DFT results

An In atom (neighbours O at 2.09, 2.12, 2.15, 2.17 and 2.21 Å; nearest metal Ga at 3.00 Å; 2.11 Å from the defect) at an O vacancy (charge +1; the missing O was bonded to 1 In, 1 Ga and 2 Zn; nearest metals Ga at 1.6 Å, In at 2.1 Å, Zn at 2.5 Å, Zn at 2.5 Å and Zn at 3.7 Å) in amorphous InGaZnO4 (cooled at 3 K/ps) was studied in HSE06 on r2SCAN geometries (remark: a learned potential made the glass; this form is never the stable one in HSE06), where its s-orbital spin population in the atom's PAW sphere equals 0.012 electrons, its atomic p spin population (PAW sphere) equals 0.012 electrons and its net spin of d character in the atom's projector augmented-wave sphere equals 0.009 electrons.